Task: estimate the r2SCAN result for LaCo3Ga4 (space group P4/mmm).
Answer: energy of formation -0.21 eV/atom

Q: What does r2SCAN give for Re2B3 (space group P-6m2)?
A: The energy of formation is -0.41 eV/atom.

Q: What does r2SCAN give for LiY9C6 (space group P-31m)?
A: The energy of formation is -0.33 eV/atom.

Q: What does r2SCAN give for Hf3C2As2 (space group P-3m1)?
A: The energy of formation is -0.80 eV/atom.

Q: What does r2SCAN give for Hf24In7Ga8B24 (space group P321)?
A: The energy of formation is -0.75 eV/atom.

Task: estimate the r2SCAN+rVV10 result for Li4Zn2InSbS8 (space group P222).
Answer: energy of formation -1.01 eV/atom

Q: What does r2SCAN give for TlCa2Mo2ReO12 (space group P2/c)?
A: The energy of formation is -2.37 eV/atom.

Q: What does r2SCAN give for Na4Zn3Se5 (space group Pnma)?
A: The energy of formation is -1.08 eV/atom.

Task: estimate the r2SCAN result for Zr3Pt4 (space group R-3).
Answer: energy of formation -1.16 eV/atom

Task: estimate the r2SCAN result for Y2AlCr2F15 (space group R-3c).
Answer: energy of formation -3.77 eV/atom

Task: estimate the HSE06 result for Hf11WN16 (space group P-4).
Answer: energy of formation -1.48 eV/atom

Q: What does r2SCAN+rVV10 give for SrTiN2 (space group P4/nmm)?
A: The energy of formation is -1.67 eV/atom.

Task: estimate the r2SCANh result for K3NiS2 (space group R-3c).
Answer: energy of formation -1.07 eV/atom

Task: estimate the r2SCAN result for Mg7Ge9O24 (space group P2).
Answer: energy of formation -2.22 eV/atom

Task: estimate the r2SCAN+rVV10 result for TaNi5PoSe (space group Cmcm).
Answer: energy of formation -0.26 eV/atom

Task: estimate the r2SCAN result for BaSrCa5Bi2SiO6 (space group Fmm2).
Answer: energy of formation -2.58 eV/atom

Task: estimate the r2SCAN result for WRh2Zn (space group Fm-3m).
Answer: energy of formation -0.11 eV/atom

In the lab, CaAl2SiO6 (phase not stated) shows a formation enthalpy of -3292 kJ/mol (298 K).
Q: What does r2SCAN give for CaAl2SiO6 (space group P-1)?
A: The energy of formation is -3.29 eV/atom.

Q: What does r2SCAN+rVV10 give for VO2F (space group C2/m)?
A: The energy of formation is -2.64 eV/atom.

Q: What does PBEsol give for Au6PbSn (space group P4/nmm)?
A: The energy of formation is 0.00 eV/atom.

Task: estimate the r2SCAN result for HfTi2Os (space group Fm-3m).
Answer: energy of formation -0.22 eV/atom

Task: estimate the r2SCAN result for Cu2Zn2VW3O16 (space group P2).
Answer: energy of formation -1.91 eV/atom

Q: What does r2SCAN give for RbCuF3 (space group Pm-3m)?
A: The energy of formation is -2.35 eV/atom.

Q: What does r2SCAN give for Ni2ZrSn (space group Fm-3m)?
A: The energy of formation is -0.49 eV/atom.